Computed values

[r2SCAN on HSE06 geometries] beta-gallium(III) oxide, indium-for-gallium substitution complexed with a magnesium-for-gallium substitution, charge 0, spin 1/2, on the Ga site with 6 O at a mean 2.00 Å and the Ga site with 6 O at a mean 2.00 Å, about C1 symmetry, nucleus: Ga with 6 O at 1.93 to 2.09 Å, 2.09 Å from the atom with the most spin: quadrupole coupling eQVzz/h of ⁶⁹Ga = 17.2 MHz, net spin on the atom (in its Voronoi cell) = -0.006 electrons
[DFT-HSE06] wurtzite gallium(III) nitride (space group P6_3mc, no. 186), arsenic-for-nitrogen substitution complexed with a phosphorus-for-nitrogen substitution, charge +1, spin 1/2, about C1 symmetry, nucleus: Ga with 2 N at 1.87 Å, 1 P at 2.23 Å and 1 As at 2.30 Å, 2.3 Å from the atom with the most spin (remark: the sign means little, as η is near 1): quadrupole coupling eQVzz/h of ⁶⁹Ga = 39.1 MHz, field-gradient asymmetry η = 0.98